First-principles data

Formula	Space group	Method	Remark	Heat of formation [eV/atom]
SnGeS4	Pc	r2SCAN+D3(BJ)-ATM	-	-0.47
YScCu2Si2	Imm2	LDA	doubtful: it includes the strain energy of another functional's geometry	-0.66